DFT results

Q: What does DD-r2SCANH with spin-orbit coupling give for MgZrTeO6 in P321, #150?
A: The Eg^dir − Eg (DD-r2SCANH) is 0.10 eV.

Q: What does DD-r2SCANH with spin-orbit coupling give for BeW2S7 in C2, #5?
A: The Eg^dir − Eg (DD-r2SCANH) is 0.17 eV.

Task: estimate the DD-r2SCANH result for calcite-type scandium orthoborate.
Answer: Eg^dir − Eg (DD-r2SCANH) 0.00 eV

Task: estimate the DD-r2SCANH with spin-orbit coupling result for RbBr2F in P6_3/mmc, #194.
Answer: Eg^dir − Eg (DD-r2SCANH) 0.00 eV

Q: What does DD-r2SCANH with spin-orbit coupling give for BiSbBr6 in P312, #149?
A: The Eg^dir − Eg (DD-r2SCANH) is 0.00 eV.

Task: estimate the DD-r2SCANH with spin-orbit coupling result for ordered Mg0.5Zn0.5O in I4_1/amd, #141.
Answer: Eg^dir − Eg (DD-r2SCANH) 1.15 eV

Q: What does DD-r2SCANH give for MgTiN2 in R-3m?
A: The Eg^dir − Eg (DD-r2SCANH) is 1.15 eV.

Q: What does DD-r2SCANH give for MgSO4·H2O in C2/c?
A: The Eg^dir − Eg (DD-r2SCANH) is 0.00 eV.

Task: estimate the DD-r2SCANH with spin-orbit coupling result for α-anhydrous cadmium sulfate.
Answer: Eg^dir − Eg (DD-r2SCANH) 0.37 eV

Task: estimate the DD-r2SCANH result for alpha-anhydrous beryllium sulfate.
Answer: Eg^dir − Eg (DD-r2SCANH) 0.31 eV

Task: estimate the DD-r2SCANH result for BeAl2O4 in Pnma.
Answer: Eg^dir − Eg (DD-r2SCANH) 0.00 eV

Q: What does DD-r2SCANH with spin-orbit coupling give for Li2WO4 (dilithium tungstate) in I-42d, #122?
A: The Eg^dir − Eg (DD-r2SCANH) is 0.03 eV.

Q: What does DD-r2SCANH give for Pr4O4Se3 in Amm2, #38 (remark: 4f levels left out)?
A: The Eg^dir − Eg (DD-r2SCANH) is 0.00 eV.

Task: estimate the DD-r2SCANH with spin-orbit coupling result for Ag3Mg2TaO6 in P6_322, #182.
Answer: Eg^dir − Eg (DD-r2SCANH) 0.07 eV

Task: estimate the DD-r2SCANH with spin-orbit coupling result for NaNbF6 (sodium hexafluoroniobate(V)) in R-3, #148.
Answer: Eg^dir − Eg (DD-r2SCANH) 0.00 eV

Task: estimate the DD-r2SCANH with spin-orbit coupling result for La(OH)2Br in P21/m.
Answer: Eg^dir − Eg (DD-r2SCANH) 0.00 eV

Q: What does DD-r2SCANH give for Mg2ScAlO5 in P6_3/mmc, #194?
A: The Eg^dir − Eg (DD-r2SCANH) is 0.00 eV.

Task: estimate the DD-r2SCANH with spin-orbit coupling result for KLiZnO2 in C2/m.
Answer: Eg^dir − Eg (DD-r2SCANH) 0.00 eV

Task: estimate the DD-r2SCANH with spin-orbit coupling result for phenacite-type lithium zinc vanadate.
Answer: Eg^dir − Eg (DD-r2SCANH) 0.05 eV

Task: estimate the DD-r2SCANH with spin-orbit coupling result for Y3O4Br in Cmcm, #63.
Answer: Eg^dir − Eg (DD-r2SCANH) 0.00 eV

Task: estimate the DD-r2SCANH with spin-orbit coupling result for TeOBr2 in P2_1/m, #11.
Answer: Eg^dir − Eg (DD-r2SCANH) 0.15 eV

Task: estimate the DD-r2SCANH with spin-orbit coupling result for Sr2AlNbO6 (strontium aluminum niobate) in R-3m, #166.
Answer: Eg^dir − Eg (DD-r2SCANH) 0.00 eV

Q: What does DD-r2SCANH with spin-orbit coupling give for 3R delafossite YCuO2?
A: The Eg^dir − Eg (DD-r2SCANH) is 0.09 eV.

Q: What does DD-r2SCANH with spin-orbit coupling give for bismoclite (bismuth(III) oxychloride)?
A: The Eg^dir − Eg (DD-r2SCANH) is 0.51 eV.

Q: What does DD-r2SCANH with spin-orbit coupling give for BaTa2V2O11 in R-3m, #166?
A: The Eg^dir − Eg (DD-r2SCANH) is 0.00 eV.

Q: What does DD-r2SCANH with spin-orbit coupling give for HfNI in R-3m?
A: The Eg^dir − Eg (DD-r2SCANH) is 1.26 eV.

Q: What does DD-r2SCANH with spin-orbit coupling give for corundum-type Mg4Nb2O9?
A: The Eg^dir − Eg (DD-r2SCANH) is 0.00 eV.

Task: estimate the DD-r2SCANH with spin-orbit coupling result for alpha-lithium metagallate in R-3m, #166.
Answer: Eg^dir − Eg (DD-r2SCANH) 0.21 eV

Task: estimate the DD-r2SCANH with spin-orbit coupling result for KSrVO4 (potassium strontium orthovanadate) in Pnma, #62.
Answer: Eg^dir − Eg (DD-r2SCANH) 0.00 eV

Task: estimate the DD-r2SCANH result for calcite CaCO3 in R-3c.
Answer: Eg^dir − Eg (DD-r2SCANH) 0.33 eV

Q: What does DD-r2SCANH with spin-orbit coupling give for ThSn2O4 in I4/mmm, #139?
A: The Eg^dir − Eg (DD-r2SCANH) is 0.16 eV.

Q: What does DD-r2SCANH with spin-orbit coupling give for Hf2N2ICl in P21/m?
A: The Eg^dir − Eg (DD-r2SCANH) is 0.96 eV.